DFT results

Formula	Space group	System	Theory	Result
V3B2	P4/mbm	-	HSE06	electronic DOS in a window of about ±0.2 eV centered on the Fermi energy 0.239 states/eV per atom
InZnScLu	I4/mmm	+3% biaxial strain in the (110) plane, other dimensions held	r²SCAN	electronic DOS in a window of about ±0.2 eV centered on the Fermi energy 0.659 states/eV per atom; strain-induced change in total energy 17.89 meV atom⁻¹; mean in-plane stress (negative in compression) 4.164 GPa
Hg3Pt2Sr	P6/mmm	+2.25% shear strain between [0001] and [11-20]	PBEsol	electronic DOS in a window of about ±0.2 eV centered on the Fermi energy 0.408 states/eV per atom; strain-induced change in total energy 1.313 meV atom⁻¹; stress in shear 0.841 GPa
Mo4NbTi	F-43m	-	r²SCAN	electronic DOS in a window of about ±0.2 eV centered on the Fermi energy 0.706 states/eV per atom
Nb3Ti4	R-3m	-	HSE06	electronic DOS in a window of about ±0.2 eV centered on the Fermi energy 0.944 states/eV per atom
YC2 (yttrium dicarbide)	P6/mmm	on the lattice of YB2	WC	electronic DOS in a window of about ±0.2 eV centered on the Fermi energy 0.451 states/eV per atom; mean Fermi speed 6.621 10⁵ m/s
ZnAgSc2Ba	I4mm	-	HSE06	electronic DOS in a window of about ±0.2 eV centered on the Fermi energy 0.989 states/eV per atom; polycrystalline shear modulus in the Voigt-Reuss-Hill approximation 14.66 GPa; Hill-averaged Young's modulus 38.93 GPa; elastic stiffness constant C11 68.69 GPa; elastic stiffness constant C12 27.77 GPa; elastic stiffness constant C13 28.71 GPa
SnAuNiPd	I-4m2	-	HSEsol	electronic DOS in a window of about ±0.2 eV centered on the Fermi energy 0.362 states/eV per atom; mean Fermi speed 9.737 10⁵ m/s
InNi2AgSb	P3m1	-	PBEsol	electronic DOS in a window of about ±0.2 eV centered on the Fermi energy 0.359 states/eV per atom; polycrystalline shear modulus in the Voigt-Reuss-Hill approximation 49.09 GPa; Hill-averaged Young's modulus 129.9 GPa; elastic stiffness constant C11 193.8 GPa; elastic stiffness constant C12 111.1 GPa; elastic stiffness constant C13 77.00 GPa
CuZr6P2	P-62m	-	rMS-RPBEl	electronic DOS in a window of about ±0.2 eV centered on the Fermi energy 0.934 states/eV per atom
Pd2Pt	Cmcm	-4.5% uniaxial strain along [001]	r2SCAN+SOC	electronic DOS in a window of about ±0.2 eV centered on the Fermi energy 1.579 states/eV per atom; strain-induced change in total energy 6.935 meV atom⁻¹; tension-positive uniaxial stress -3.001 GPa
V6CoPd	Pm-3	-	HSE06	electronic DOS in a window of about ±0.2 eV centered on the Fermi energy 0.887 states/eV per atom
Rh2Cu3	I4/mmm	at 4 GPa	PBEsol	electronic DOS in a window of about ±0.2 eV centered on the Fermi energy 1.275 states/eV per atom; spin polarisation near the Fermi level -10.60 %; largest on-site spin moment 0.269 μB
Ni2ScGe2	I4/mmm	-	PBEsol	electronic DOS in a window of about ±0.2 eV centered on the Fermi energy 0.765 states/eV per atom; polycrystalline shear modulus in the Voigt-Reuss-Hill approximation 43.12 GPa; Hill-averaged Young's modulus 117.0 GPa; elastic stiffness constant C11 180.2 GPa; elastic stiffness constant C12 84.94 GPa; elastic stiffness constant C13 127.8 GPa
Ru3Sc2Hf	P4/mmm	-	HSE06	electronic DOS in a window of about ±0.2 eV centered on the Fermi energy 0.402 states/eV per atom
La2RhNiB2N2	P-4m2	-	HISS+SOC	electronic DOS in a window of about ±0.2 eV centered on the Fermi energy 0.197 states/eV per atom
BAl4AsSb4	R3m	-	HSE06	electronic DOS in a window of about ±0.2 eV centered on the Fermi energy 0.038 states/eV per atom
Pb7Si3	R3m	-	PBEsol	electronic DOS in a window of about ±0.2 eV centered on the Fermi energy 0.441 states/eV per atom
InAgSb2	Pmm2	-	LAK	electronic DOS in a window of about ±0.2 eV centered on the Fermi energy 0.482 states/eV per atom; mean Fermi speed 8.368 10⁵ m/s
In2AlSe2S2	C2/m	-	r²SCAN	electronic DOS in a window of about ±0.2 eV centered on the Fermi energy 0.220 states/eV per atom
Al3PdSc3Si2	P-62m	-	vdW-DF2	electronic DOS in a window of about ±0.2 eV centered on the Fermi energy 0.482 states/eV per atom
GaIr2Sr2Ge	P4mm	-	WC	electronic DOS in a window of about ±0.2 eV centered on the Fermi energy 0.519 states/eV per atom
NbMo3	Immm	-	r²SCAN	electronic DOS in a window of about ±0.2 eV centered on the Fermi energy 0.473 states/eV per atom; mean Fermi speed 7.363 10⁵ m/s; isotropically averaged Drude plasma energy 7.601 eV; product of resistivity and electron mean free path, averaged over directions 7.785 10⁻¹⁶ Ω m²
Mg3Ni2Rh	P4/mmm	-	TPSS	electronic DOS in a window of about ±0.2 eV centered on the Fermi energy 0.389 states/eV per atom
AlW5	P4/mmm	on the lattice of Cr5Al	EV93	electronic DOS in a window of about ±0.2 eV centered on the Fermi energy 0.738 states/eV per atom
VS (vanadium(II) sulfide)	Cm	-	PBEsol	electronic DOS in a window of about ±0.2 eV centered on the Fermi energy 0.494 states/eV per atom; mean Fermi speed 1.528 10⁵ m/s
IrPtSi	P4/nmm	on the lattice of PtNiSi	r2SCAN+rVV10	electronic DOS in a window of about ±0.2 eV centered on the Fermi energy 0.389 states/eV per atom
Ta2Nb2CN3	Pm	-	HSE06	electronic DOS in a window of about ±0.2 eV centered on the Fermi energy 0.374 states/eV per atom
Au4ZrHfMg2	P4/mmm	-	PBEsol	electronic DOS in a window of about ±0.2 eV centered on the Fermi energy 0.489 states/eV per atom; polycrystalline shear modulus in the Voigt-Reuss-Hill approximation 39.59 GPa; Hill-averaged Young's modulus 108.0 GPa; elastic stiffness constant C11 198.3 GPa; elastic stiffness constant C12 80.73 GPa; elastic stiffness constant C13 118.4 GPa
NiMoHf2	P4/mmm	on the lattice of Hf2MoPd	PBEsol	electronic DOS in a window of about ±0.2 eV centered on the Fermi energy 0.887 states/eV per atom; mean Fermi speed 3.544 10⁵ m/s
Al2Ga2AsSb3	P3m1	-	optPBE-vdW	electronic DOS in a window of about ±0.2 eV centered on the Fermi energy 0.039 states/eV per atom
LaNiCuGa	R3m	-	vdW-DF2	electronic DOS in a window of about ±0.2 eV centered on the Fermi energy 0.711 states/eV per atom; mean Fermi speed 3.835 10⁵ m/s